Calculated properties

With PBEsol+DMFT, we obtain for orthorhombic Ir-Rh-Al compound Ir₅RhAl₆ (010) (Cmmm, #65) (12.7 Å thick) a calculated E_g of 0.00 eV.
Calculations on hexagonal Hf₂CSb (P6₃/mmc, #194) with r2SCAN+SOC (remark: doubtful: it includes the strain energy of another functional's geometry) yield an E_form of -0.86 eV/atom.
Calculations on orthorhombic iridium boride IrB (010) (Pnma, #62) (5.7 Å thick) with DFT-HSE06 yield a calculated E_g of 0.00 eV.
Calculations on orthorhombic nickel titanium oxide NiTi₂O₅ (001) (Cmcm, #63) (9.8 Å thick) with LDA+U yield a largest single-site spin moment (m_max) of 1.703 Bohr magnetons.
Calculations on neutral antisite Ti on the Sb sublattice (TiSb) (next to 2 Pd and 8 Ti) in monoclinic titanium palladium antimonide Ti₁₀PdSb₅ (C2, #5) (32-atom supercell, referenced to the pure elements) with DFT-r2SCAN yield an E_form of 1.58 eV.
With DFT-HSE06, we obtain for Ca substituting for Pd in PdAl2 (Fm-3m) (5% Ca) a density of states N(E) averaged over approximately E_F ± 0.4 eV of 0.288 states/eV per atom.
With DFT-HSE06, we obtain for triclinic vanadium oxide VO₂ (010) (P-1, #2) (15.0 Å thick) an ionization potential (IP) of 6.39 eV.
Calculations on a (110) film of HfTiNbSn (about 12 Å thick, with In for the outermost Sn) with DFT-HSE06 yield a density of states N(E) averaged over approximately E_F ± 0.2 eV of 0.730 states/eV per atom.
Calculations on a neutral Cs vacancy (VCs) (site 2 of 2) in orthorhombic ordered Cs₀.₆Li₀.₄Br (Imm2, #44) (supercell size: 30 atoms) with DD-PBE0 yield a largest single-site spin moment (m_max) of 0.150 Bohr magnetons.
With DFT-r2SCAN, we obtain for neutral antisite Cd on the Te sublattice (CdTe) (next to 3 Cd and 3 Pb) in rhombohedral lead cadmium telluride Pb₃CdTe₄ (R-3m, #166) (supercell size: 32 atoms) an average outward displacement of the defect's nearest neighbors of -0.017 Å and a largest displacement of a host atom of 0.286 Å.
Calculations on tetragonal Co-Pt-Ni compound Co₂Pt₂Ni₃ (I4/mmm, #139) with PET-OMat-S (machine-learned potential) yield an E_form of 0.01 eV/atom.
Calculations on tetragonal yttrium zirconium nitride YZr₂N₃ (001) (I4/mmm, #139) (13.9 Å thick) with DFT-HSE06 (remark: doubtful: it includes the strain energy of another functional's geometry) yield a surface formation energy of 1.72 J m⁻².
With DFT-HSE06, we obtain for cubic nickel bismuth selenide NiBiSe (001) (P2₁3, #198) (12.3 Å thick) (remark: doubtful: it includes the strain energy of another functional's geometry) a surface formation energy of 0.45 J m⁻².
With HSE12s, we obtain for monoclinic zirconium chromium nitride Zr₃Cr₂N₅ (100) (C2/m, #12) (4.4 Å thick) a calculated E_g of 0.00 eV.
Calculations on Cs2Rb2RhO4 (Cm) with DFT-r2SCAN yield a largest single-site spin moment (m_max) of 1.629 Bohr magnetons, an optical transition energy (median) of 6.048 eV and an E_mix (ref. Cs₄RhO₄ and Rb₄RhO₄, both C2/m) of 8.800 meV atom⁻¹.
Calculations on a neutral Sc vacancy (VSc) in monoclinic Mg-La-Sc compound Mg₉LaSc₂ (C2/m, #12) (supercell size: 36 atoms) with AM05 yield a density of states N(E) averaged over approximately E_F ± 0.4 eV of 0.861 states/eV per atom.
Calculations on monoclinic scandium tungsten nitride ScWN₃ (010) (P2₁/m, #11) (6.9 Å thick) with DFT-r2SCAN yield an E_vac − E_CBM of 2.96 eV.
With DFT-r2SCAN, we obtain for a neutral Be vacancy in SrBeAsH (P4/nmm) (32-atom cell, from the pure elements) (remark: doubtful) an E_form of 1.78 eV.
Calculations on C substituting for P in SrGe2P2 (R-3m) (1 in 14) with r2SCAN+rVV10 yield a cell parameter a of 3.825 Å, a c of 25.17 Å, an average nearest-neighbor distance at the 3-coordinate dopant site of 2.147 Å and a relative variation of the volume per atom of -2.645 %.
With DFT (LDA), we obtain for rhombohedral lanthanum yttrium scandium oxide La₂YScO₆ (R3, #146) a harmonic mean of the directional hole effective masses of 1.480 mₑ and an E_mix (ref. LaYO₃ and LaScO₃, both R-3) of 6.282 meV atom⁻¹.
Calculations on orthorhombic Ta-Pd-Au compound TaPd₂Au (Fmmm, #69) with DFT-HSE06 yield a calculated E_g of 0.00 eV.
With r2SCAN+D3(BJ), we obtain for monoclinic ordered InSe₀.₇₅S₀.₂₅ (Pm, #6) a harmonic mean of the directional hole effective masses of 0.253 mₑ.
Calculations on orthorhombic MgCu₂SiS₂Se₂ (Fmm2, #42) with DFT-PBEsol yield a V/N of 19.8 Å³ per atom.
With LDA+U, we obtain for tetragonal AmOCl (P4/nmm, #129) (remark: doubtful) a density of states N(E) averaged over approximately E_F ± 0.4 eV of 0.002 states/eV per atom.
Calculations on monoclinic calcium manganese rhenium oxide Ca₂Mn₃ReO₁₆ (Cm, #8) with rVV10 yield a V/N of 14.9 Å³ per atom.
Calculations on a neutral Cl vacancy (VCl) (site 2 of 3) in monoclinic tantalum chloride TaCl₄ (C2/m, #12) (supercell size: 40 atoms) with r2SCAN+D3(BJ) yield an average outward displacement of the defect's nearest neighbors of 0.231 Å and a largest displacement of a host atom of 0.431 Å.
With DFT-HSE06, we obtain for a neutral Co vacancy (VCo) (site 2 of 3) in monoclinic Co-Ni-Al compound Co₃Ni₄Al₇ (Pm, #6) (supercell size: 28 atoms) a density of states N(E) averaged over approximately E_F ± 0.4 eV of 0.325 states/eV per atom.
With DFT-HSE06, we obtain for tetragonal Mn-Fe-Pd-Ni compound Mn₂Fe₃Pd₃Ni₂ (P4mm, #99) (remark: not the ground state) a calculated E_g of 0.00 eV.
With DFT-HSE06, we obtain for LiVSi₂O₆ pyroxene a minimum nearest-neighbour distance of 1.597 Å.
Calculations on neutral interstitial O (Oᵢ) in tetragonal Ca-Ni compound CaNi₈ (I4/mmm, #139) (Ca-rich environment, 27 atoms per supercell) with DFT-r2SCAN yield an E_form of -1.93 eV.
With r2SCAN+D3(BJ), we obtain for monoclinic W₂ReS₃Se₃ (Cm, #8) a density of states N(E) averaged over approximately E_F ± 0.2 eV of 0.485 states/eV per atom.
With HISS, we obtain for CaYO2Cl (C2/m) a calculated width of the largest electronic gap close to E_F of 6.293 eV and a calculated HOMO-LUMO gap of 6.293 eV.